crystal	space group	theory	convex hull distance ΔE_hull [meV/atom]	volumetric mass density [g/cc]	energy of formation including the spin-orbit interaction [eV atom⁻¹]
CoSb3(PO4)6	P1, #1	r2SCAN+U	0.0	3.74	-2.097